[HISS] H_i in a-In-Ga-O (In:Ga = 1:2), EF = E_CBM, μ = ½E(H2) (remark: a learned potential made the glass; the activation energy is too high, to judge by measurements): standard deviation over samples of the lowest formation energy plus long-range migration barrier (charge +1) = 0.12 eV
[DFT-r2SCAN] H at an interstitial site in amorphous In-Ga-Zn oxide (In:Ga:Zn = 1:4:1 at. ratio), EF = E_CBM, μ = ½E(H2) (remark: a learned potential made the glass; the activation energy is too high, to judge by measurements): standard deviation over samples of the lowest formation energy plus long-range migration barrier (charge +1) = 0.10 eV
[HISS] O-site vacancy in amorphous quaternary In–Ga–Zn–O, In:Ga:Zn = 2:1:2, EF = E_CBM, μ = ½E(O2) (remark: a learned potential made the glass; not checked against measurements): standard deviation over samples of the lowest formation energy plus long-range migration barrier (charge +2) = 0.13 eV
[DFT-HSE06] H_i in a-In-Zn-O (In:Zn = 1:5), EF = E_CBM, μ = ½E(H2) (remark: a learned potential made the glass; the activation energy is too high, to judge by measurements): standard deviation over samples of the lowest formation energy plus long-range migration barrier (charge +1) = 0.10 eV
[HISS] O vacancy in amorphous In–Zn–O with a cation ratio In:Zn of 1:1, EF = E_CBM, μ = ½E(O2) (remark: a learned potential made the glass; not checked against measurements): standard deviation over samples of the lowest formation energy plus long-range migration barrier (charge +2) = 0.32 eV
[DD-PBE0] O-site vacancy in amorphous quaternary In–Ga–Zn–O, In:Ga:Zn = 5:1:3, EF = E_CBM, μ = ½E(O2) (remark: a learned potential made the glass; not checked against measurements): standard deviation over samples of the lowest formation energy plus long-range migration barrier (charge +2) = 0.28 eV
[HISS] H at an interstitial site in amorphous In-Ga-Zn oxide (In:Ga:Zn = 2:1:1 at. ratio), EF = E_CBM, μ = ½E(H2) (remark: a learned potential made the glass; the activation energy is too high, to judge by measurements): standard deviation over samples of the lowest formation energy plus long-range migration barrier (charge +1) = 0.09 eV
[DD-PBE0] an O vacancy in amorphous InGaZnO4 (cooled at 270 K/ps), Fermi level at the conduction band minimum, against ½O2 (remark: a learned potential made the glass; not checked against measurements): standard deviation over samples of the lowest formation energy plus long-range migration barrier (charge +2) = 0.21 eV
[HISS] H at an interstitial site in amorphous In-Ga-Zn oxide (In:Ga:Zn = 2:2:1 at. ratio), EF = E_CBM, μ = ½E(H2) (remark: a learned potential made the glass; the activation energy is too high, to judge by measurements): standard deviation over samples of the lowest formation energy plus long-range migration barrier (charge +1) = 0.14 eV
[DFT-HSE06] O vacancy in amorphous In–Ga–O with a cation ratio In:Ga of 2:1, EF = E_CBM, μ = ½E(O2) (remark: a learned potential made the glass; not checked against measurements): standard deviation over samples of the lowest formation energy plus long-range migration barrier (charge +2) = 0.34 eV
[DD-PBE0] a-In2O3:H_i, EF = E_CBM, μ = ½E(H2) (remark: a learned potential made the glass; the activation energy is too high, to judge by measurements): standard deviation over samples of the lowest formation energy plus long-range migration barrier (charge +1) = 0.08 eV
[DD-PBE0] H at an interstitial site in amorphous In-Ga-Zn oxide (In:Ga:Zn = 1:1:4 at. ratio), EF = E_CBM, μ = ½E(H2) (remark: a learned potential made the glass; the activation energy is too high, to judge by measurements): standard deviation over samples of the lowest formation energy plus long-range migration barrier (charge +1) = 0.12 eV
[HISS] O vacancy in amorphous Ga–Zn–O with a cation ratio Ga:Zn of 1:1, EF = E_CBM, μ = ½E(O2) (remark: a learned potential made the glass; not checked against measurements): standard deviation over samples of the lowest formation energy plus long-range migration barrier (charge +2) = 0.23 eV
[HISS] interstitial H in amorphous In-Ga-Zn oxide (In:Ga:Zn = 3:1:1), Fermi level at the conduction band minimum, against ½H2 (remark: a learned potential made the glass; the activation energy is too high, to judge by measurements): standard deviation over samples of the lowest formation energy plus long-range migration barrier (charge +1) = 0.15 eV
[HSE06 (relaxed in HSE06)] H at an interstitial site in amorphous In-Ga-Zn oxide (In:Ga:Zn = 3:2:1 at. ratio), EF = E_CBM, μ = ½E(H2) (remark: a learned potential made the glass; the activation energy is too high, to judge by measurements): standard deviation over samples of the lowest formation energy plus long-range migration barrier (charge +1) = 0.09 eV